Within GGA-PBE, tetragonal K₂NaMnF₆ [I4/mmm] (+2.4% biaxial strain in the (001) plane) is found to have a cell volume per atom of 15.7 Å^3/atom.
Within r²SCAN, tetragonal LaLuAl₂O₆ [I4̄2m] (at 1.5 GPa) is found to have a cell volume per atom of 10.3 Å^3/atom.